{"formula": "F on O's site in amorphous InGaZnO4 of low density (5.53 g/cm³)", "case": "at an O site originally bonded to Ga at 1.86 Å, Zn at 1.96 Å, In at 2.11 Å", "xc": "DD-PBE0", "remark": "a learned potential made the glass; not checked against measurements; one site in one model; includes a lasting rearrangement of the glass", "(1+/1-) CTL below the CBM [eV]": 0.16}
{"formula": "EtI adsorbed on amorphous SiO2 with 4.1 F per nm²", "case": "molecularly adsorbed at 0.69 per nm²", "xc": "HSE06-D3//r2SCAN+rVV10", "remark": "not checked against measurements; one small patch, and a learned potential made the glass; the surface is metastable, as it has a lower form", "adsorption energy, defined as E(adsorbate/surface) − E(surface) − E(free adsorbate) [eV]": -0.60}